First-principles data

r²SCAN run on Pb2SnSe2Te (space group P-3m1, #164), +4.5% biaxial strain in the (10-10) plane, other dimensions held finished: average nearest-neighbour interatomic distance = 3.135 angstrom, distance from tellurium to the closest atom in its first coordination shell = 3.299 angstrom, longest Te bond length in the first coordination shell = 3.339 angstrom
HSE run on CsYIn2I4Br2 (space group P1, #1), +1% uniaxial strain along [001] finished: theoretical energy band gap = 3.0 eV
LDA run on SrMg2H6 (space group P-31m, #162) finished: compression modulus = 40 GPa
MN15 run on potassium fluoroselenite (space group P2_1/m, #11), +1.6% uniaxial strain along [100] finished: theoretical energy band gap = 7.2 eV
GGA-PBEsol run on SrAuAs (space group P-6m2, #187), on the lattice of SrAuP finished: D(E) averaged from about 0.2 eV below to about 0.2 eV above EF = 0.253 states/eV per atom
HSE12s run on L12 Ni3Ge (space group Pm-3m, #221) finished: D(E) averaged from about 0.2 eV below to about 0.2 eV above EF = 0.358 states/eV per atom, avg. Fermi velocity vF = 1.916 10⁵ m/s
r²SCANh run on AlBP2 (space group R3m, #160), -1% uniaxial strain along [0001] finished: average volume per atom = 16 Å3/atom
GGA-PBEsol run on NbRh (space group P2/m, #10) finished: D(E) averaged from about 0.2 eV below to about 0.2 eV above EF = 0.994 states/eV per atom
r²SCAN+SOC run on NbNi2 (space group Fd-3m, #227) finished: D(E) averaged from about 0.2 eV below to about 0.2 eV above EF = 1.672 states/eV per atom
PET-MAD-S 1.6 (machine-learned potential) run on NaBeSb (space group P6_3/mmc, #194) finished: formation energy = -0.3 eV per atom
HISS run on TaSnSe2 (space group P-6m2, #187) finished: D(E) averaged from about 0.2 eV below to about 0.2 eV above EF = 0.283 states/eV per atom, avg. Fermi velocity vF = 6.215 10⁵ m/s, polycrystalline shear modulus in the Voigt-Reuss-Hill approximation = 29.15 GPa, isotropic Young's modulus in the Voigt–Reuss–Hill (VRH) scheme = 76.63 GPa, elastic stiffness constant C11 = 143.5 GPa, elastic stiffness constant C12 = 39.06 GPa
rVV10 run on Ta2NbPtS8 (space group Pmm2) finished: theoretical energy band gap = 0.0 eV
GGA-PBEsol run on ZrSnO4 (space group C2/c, #15) (remark: without LO-TO splitting) finished: highest phonon wavenumber at q = 0 (without LO–TO splitting) = 705 cm⁻¹
r²SCAN+rVV10 run on Ti2PtS2Se4 (space group P3m1, #156) finished: compression modulus = 40 GPa
r²SCAN run on TiNiGe (space group Pnma), +2% uniaxial strain along [010] finished: longest Ge bond length in the first coordination shell = 2.698 angstrom, mean strain normal to the load axis = -0.630 %
vdW-DF3-opt2 run on Ge4RuP4 (space group P1, #1) finished: formation energy = -0.2 eV per atom
r²SCAN run on ZrRhAs (space group F-43m, #216) finished: average volume per atom = 19 Å3/atom
TASK run on ε-FeSi-type nickel monosilicide, -1.2% uniaxial strain along [111] finished: D(E) averaged from about 0.2 eV below to about 0.2 eV above EF = 0.285 states/eV per atom
SevenNet-0 (machine-learned potential) run on K3LuNb2O8 (space group P-3m1, #164) finished: softest optical mode frequency at q = 0 (negative if unstable) = -44.76 cm⁻¹
HISS+SOC run on TiNi5Al4 (space group P4/mmm), on the lattice of ScNi5Al4 finished: D(E) averaged from about 0.2 eV below to about 0.2 eV above EF = 0.359 states/eV per atom
N12 run on In4GaAs3Sb2 (space group R3m, #160), at 1.5 GPa (remark: without LO-TO splitting) finished: highest phonon wavenumber at q = 0 (without LO–TO splitting) = 225 cm⁻¹
HSE03 run on Sc2Ni2Ge (space group Immm, #71) finished: D(E) averaged from about 0.2 eV below to about 0.2 eV above EF = 0.499 states/eV per atom
GGA-PBEsol run on In2AlGa3P4Sb2 (space group Cm, #8) finished: D(E) averaged from about 0.4 eV below to about 0.4 eV above EF = 0.073 states/eV per atom, polycrystalline shear modulus in the Voigt-Reuss-Hill approximation = 32.85 GPa, isotropic Young's modulus in the Voigt–Reuss–Hill (VRH) scheme = 83.78 GPa, maximum phonon frequency at Γ (simulation cell) = 413.4 cm⁻¹, mixing energy relative to InGa2P2Sb and InAl2P2Sb in the Cm structure = 11.04 meV per atom, Poisson's ratio (Hill) = 0.275
PET-OMat-S (machine-learned potential) run on LaCaNi4In2 (space group P-6m2, #187) finished: softest optical mode frequency at q = 0 (negative if unstable) = 49.26 cm⁻¹
GGA-PBEsol run on Rb2K2Au4SeS3 (space group Imm2, #44) finished: harmonic mean of the directional hole effective masses = 0.818 m_e, polycrystalline shear modulus in the Voigt-Reuss-Hill approximation = 6.91 GPa, isotropic Young's modulus in the Voigt–Reuss–Hill (VRH) scheme = 17.94 GPa, maximum phonon frequency at Γ (simulation cell) = 334.4 cm⁻¹, mixing energy relative to RbKAu2S2 and RbKAu2Se2 in the Amm2 structure = 2.529 meV per atom, Poisson's ratio (Hill) = 0.298
r²SCAN+D3(BJ) run on Pt2TeS3 (space group P-3m1, #164) finished: density = 8.143 g/cm³, average nearest-neighbour interatomic distance = 2.437 angstrom, unit-cell edge length a = 7.274 angstrom, unit-cell parameter c = 5.465 angstrom, mean nearest-neighbour (NN) distance of sulfur for a coordination number of 3 = 2.394 angstrom, mean nearest-neighbour (NN) distance of tellurium for a coordination number of 3 = 2.682 angstrom
r²SCAN run on Sn5S2Se2Te (space group R3m, #160) finished: softest optical mode frequency at q = 0 (negative if unstable) = 30.40 cm⁻¹
GGA-PBEsol run on Ti2W (space group I4/mmm, #139) finished: elastic stiffness constant C13 = 115.3 GPa, elastic stiffness constant C33 = 189.1 GPa, elastic stiffness constant C44 = 26.73 GPa, Poisson's ratio (Hill) = 0.373, speed of sound (longitudinal, polycrystalline) = 4.641 km s⁻¹, aggregate shear-wave velocity VS = 2.090 km s⁻¹
r²SCAN+SOC run on CsZnBiF6 (space group P312, #149) finished: formation energy = -2.6 eV per atom
MACE-MPA-0 (machine-learned potential) run on aluminum diboride (space group P6/mmm, #191), +1.2% uniaxial strain along [11-20] finished: average volume per atom = 8 Å3/atom
GGA-PBEsol run on KGaSiSeS3 (space group P1, #1) finished: average volume per atom = 27 Å3/atom
r²SCAN+rVV10 run on Sc2Pt2Ni2ZnIn (space group P-4m2, #115) finished: formation energy = -0.7 eV per atom